Simulation summary

Task: estimate the DFT (r2SCAN) result for Ga₃PdCa₂ (P6₃/mmc, #194).
Answer: colour CIELAB (L*) 80, colour CIELAB (a*) 3, colour CIELAB (b*) 3 and colour CIELAB (C*) 4

Task: estimate the r2SCAN+rVV10 result for C12H10Cl3NO3S (P21/m).
Answer: mean electron effective mass 9.60 electron masses

Q: What does DFT (r2SCAN) give for Pd₃NiZrHf₂As₄ (Pm, #6)?
A: The plasma frequency is 0.99 eV, the rms Fermi velocity is 2.83 ×10⁵ m/s, the resistivity times mean free path is 149 ×10⁻¹⁶ Ω m², the lowest plasma frequency is 0.74 eV, the highest plasma frequency is 1.16 eV and the resistivity times mean free path along best axis is 99.6 ×10⁻¹⁶ Ω m².

Task: estimate the r2SCAN+rVV10 shifted to the HSE06 gap result for Ga₇Te₁₀ (R32, #155).
Answer: theoretical onset above band gap 0.07 eV, onset of direct absorption at 10 per μm 2.58 eV, direct absorption at 589 nm 1.8 per μm and efficiency of an ideal solar cell 0.5 μm thick by direct absorption 26.0 %

Q: What does r2SCAN+rVV10 give for ScBiBa₂S₅ (Cmc2₁, #36)?
A: The mean electron effective mass is 1.10 electron masses.

Q: What does DFT (r2SCAN) give for InAu₆Zr (Pmm2, #25)?
A: The electrons per atom (filled shells, In 5p) is 2.5 and the band centre from the Fermi level (filled shells, In 5p) is -4.34 eV.

Q: What does r2SCAN+rVV10 give for C₁₄H₁₀ClN₃S₂ (P2₁, #4)?
A: The elastic constant (C44) is 5.8 GPa, the elastic constant (C55) is 5.2 GPa, the elastic constant (C66) is 10.2 GPa, the elastic constant (C15) is -0.4 GPa, the elastic constant (C25) is -0.8 GPa and the elastic constant (C35) is 2.5 GPa.

Task: estimate the DFT (r2SCAN) result for WRu3Ga2 (P4/mmm).
Answer: mean Bader basin volume (W) 13.5 Å³, mean Bader basin volume (Ru) 16.0 Å³ and mean Bader basin volume (Ga) 11.0 Å³